Simulation summary

optB86b-vdW gives Sr2Ga (space group C2/m) a theoretical density of 3.48 g/cm^3, an energy relative to competing phases of 26 meV atom⁻¹ and a density of states at the Fermi level of 0.99 per eV per atom.
Boltzmann transport at a constant relaxation time (r2SCAN's bands fitted to HSE06's, with spin-orbit coupling) gives In6Se7 (space group P2_1/m, No. 11) (temperature: 600, bands: hse06, doping: 19) a Seebeck coefficient at 600 K and an electron concentration of 10¹⁹ cm⁻³ in the constant relaxation time approximation of -265 μV/K, a conductivity effective mass m*c for 10¹⁹ cm⁻³ n-type doping at 600 K of 0.34 m₀, a Nv*K* (n-type, 10¹⁹ cm⁻³, 600 K) of 1.3, a (S²σ)_max for electron doping (CRTA, τ = 10 fs, T = 600 K) of 16.9 μW/(cm K²), a doping-optimised n-type power factor along the most favourable axis at 600 K for a 10 fs scattering time of 22.1 μW/(cm K²) and an n-type PF_best/PF_worst at 600 K and the optimal doping for the best axis of 2.1.
r2SCAN meta-GGA gives a (01-15)-oriented surface of Ti8C4N (space group R-3m, No. 166) a surface energy per unit area of 2.47 J m-2.
r2SCAN+rVV10 predicts that mazorite (Ba3(PO4)2) has a net magnetic moment μ of 0.00 μB per atom.